Computed values

bismuth disulfide [C2/m, No. 12], 1 GPa / r2SCAN / V/N 24 Å^3/atom
MnNi5Ga4 [P4/mmm, No. 123], 5 GPa / PBEsol+SOC / magnetic moment 0.4 μB/atom
ordered SbTeSe0.75S0.25 [P1, No. 1], under uniaxial strain of -2% in the [010] direction / PBEsol / V/N 28 Å^3/atom
IAtCl2 [P-1, No. 2], 0.5 GPa / ωB97X / theoretical electronic band gap 5.4 eV
Hf6Co4Cu5Au [Amm2, No. 38], 8 GPa / PET-MAD-S 1.6 (machine-learned potential) / V/N 15 Å^3/atom
B2PSb [P3m1] / HSE06 / theoretical electronic band gap 0.7 eV
Ti2Zr2O [P4/mmm, No. 123], (110) plane strained biaxially by +0.8% / PBEsol+DMFT / largest paramagnetic-state d-shell local moment at long times 0.290 μ_B / maximum short-time (τ = 0) d-shell moment 1.675 μ_B / m*/m_band 1.208
TiNiCo2 [P4/mmm, No. 123], 2.5 GPa / PBEsol / lattice parameter a 3.536 Å / c 3.524 Å / ρ 8.459 g cm⁻³ / mean distance to the closest neighbouring atom 2.496 Å / shortest bond length from Co to its first coordination sphere 2.496 Å / largest Co–ligand distance in the first coordination shell 2.500 Å
Pb3GeO [Pm-3m, No. 221] / PBEsol / shear modulus (VRH average) 20.55 GPa / Hill-averaged Young's modulus 55.63 GPa / c11 115.5 GPa / c12 37.13 GPa / c44 12.93 GPa / VRH Poisson's ratio 0.353
KRuO3 [R-3, No. 148] / optB86b-vdW / theoretical electronic band gap 0.0 eV
CoFe [Cmme], +2.25% shear strain between [010] and [100] / EAM (force field) / strain energy Es 2.312 meV per atom / shearing stress 2.897 GPa
Sr2Au6In [Fm-3m, No. 225] / SCAN (remark: doubtful) / density of electronic states g(E) within roughly 0.2 eV on either side of the Fermi level 0.219 states/eV per atom
Cs3TlF6 [I4/mmm, No. 139] / HLE17 / theoretical minimum vertical band gap 4.939 eV
ordered Ba1.5Ca0.5Ag2SeTeF2 [I4mm, No. 107], (001) in-plane biaxial strain of +2.4%, no out-of-plane cell relaxation / r2SCAN / strain energy Es 8.199 meV per atom / direction-averaged in-plane stress σip (positive for tension) 2.490 GPa
K2ZrI4Br2 [I4/m, No. 87] / DD-r2SCANH / theoretical electronic band gap 4.0 eV
ordered CdSn0.5Si0.5As2 [Fmm2, No. 42] / PBEsol / V/N 26 Å^3/atom